Computed values

According to hybrid DFT (HSE06), RbCsTeF6 [P3] ((0001) in-plane biaxial strain of +1%) has a calculated smallest direct gap of 6.294 eV.